DFT results

Calculations on the (100) surface of ordered Hf₀.₅Zr₀.₅Si in P2₁/m, no. 11 (10.6 Å film) with SevenNet-0 (machine-learned potential) yield a surface formation energy of 1.8 J/m².

With PET-OMAD-S (machine-learned potential), we obtain for ordered Zn₀.₇₅Cd₀.₂₅Te₀.₂₅Se₀.₅S₀.₂₅ in Cm, no. 8 an enthalpy of formation of -0.6 eV per atom.